DFT results

We ran r2SCAN on BaSr3SbBr5 (Imm2) (ε_biax = -0.8% in the (010) plane) and found that its static permittivity is 8.3.
When zircon scandium vanadate is calculated with PBEsol, the static permittivity is 17.9.
We ran PBEsol on Ca6SnSe2S6 (Fm-3m) (remark: doubtful) and found that its static permittivity is 11.5.
When Cs2SeI4 (I4/mmm) ((001) in-plane biaxial strain of +3%, no out-of-plane cell relaxation) is calculated with r2SCAN+D4, the static permittivity is 6.8.
We ran PBEsol on ordered AlP0.6As0.4 (C2) (in the Ga5P3As2 lattice) and found that its static permittivity is 10.8.
We ran r2SCAN on lithium sulfide (Li2S) (Pnma) (ε_biax = -1% in the (100) plane) and found that its static permittivity is 13.6.
We ran PBEsol on Be4S3O (P-43m) and found that its static permittivity is 8.5.
We ran PBEsol on Cs2ZnF4 (I4/mmm) and found that its static permittivity is 8.3.
We ran PBEsol on Zn3SeTe2 (Pmm2) (remark: doubtful) and found that its static permittivity is 11.4.
When chalcopyrite copper aluminum ditelluride is calculated with r2SCAN, the static permittivity is 10.1.
We ran PBEsol on ZnSeF (C2) and found that its static permittivity is 7.0.
When Cs6Au4BrCl (I4/mmm) is calculated with PBEsol, the static permittivity is 9.1.
We ran PBEsol on CsNa2Sb (Fm-3m) (remark: doubtful) and found that its static permittivity is 25.5.
When K3Ag3As2 (R-3m) is calculated with r2SCAN+D4, the static permittivity is 12.0.
When GaAl2N3 (Imm2) is calculated with r2SCAN, the static permittivity is 8.6.
When zircon-type LuVO4 (I41/amd) is calculated with PBEsol, the static permittivity is 12.1.
We ran r2SCAN on CsAuZnSe2 (Cmme) (strained +2.25% in shear between [001] and [100]) and found that its static permittivity is 9.6.
When ScAlPAs (P3m1) is calculated with r2SCAN, the static permittivity is 11.7.
We ran PBEsol on InAl4PAs4 (R3m) (under uniaxial strain of -0.75% in the [0001] direction) (remark: doubtful) and found that its static permittivity is 12.2.
When LiAg2NbSe4 (P-42m) is calculated with PBEsol, the static permittivity is 5.6.
We ran PBEsol on Li2NbSbO6 (R-3) and found that its static permittivity is 30.8.
We ran r2SCAN+D3(BJ)-ATM on KAg3HfSe4 (P-43m) and found that its static permittivity is 6.0.
When YWN3 (R3c) (under uniaxial strain of -3% in the [11-20] direction) is calculated with r2SCAN (remark: doubtful: two programs disagree under PBEsol), the static permittivity is 74.1.
We ran r2SCAN on AlHfNbO6 (P-31c) and found that its static permittivity is 39.9.
We ran LDA on LaCoH6 (R-3m) (ε_biax = -1% in the (0001) plane) and found that its static permittivity is 27.4.
When ordered Zn0.8Cd0.2S (I-4m2) is calculated with PBEsol, the static permittivity is 9.3.
We ran r2SCAN on Au3NbTe4 (P-43m) (-1% biaxial strain in the (110) plane) and found that its static permittivity is 10.8.
When ZnGe2O5 (C2/c) is calculated with PBEsol, the static permittivity is 11.3.
We ran PBEsol on scheelite-type bismuth arsenate and found that its static permittivity is 29.5.
When Na2CdZn3AlGaO8 (P1) is calculated with PBEsol, the static permittivity is 7.9.
When strontium dialuminate (SrAl4O7) (C2/c) (under uniaxial strain of -2% in the [010] direction) is calculated with r2SCAN, the static permittivity is 7.0.
When In6WO12 (R-3) (ε_biax = +1.5% in the (0001) plane) is calculated with PBEsol, the static permittivity is 47.7.